NaYZr2O6 in Cm, on the lattice of NaLaZr2O6 by GGA-PBE => average nearest-neighbor distance ⟨dNN⟩ 2.099 Å, ⟨d⟩ from the Y site to its 5 NNs 2.343 Å
cubic SnAs in Fm-3m, no. 225, on the lattice of SnSb by GGA-PBE => average nearest-neighbor distance ⟨dNN⟩ 3.088 Å, ⟨d⟩ from the As site to its 6 NNs 3.088 Å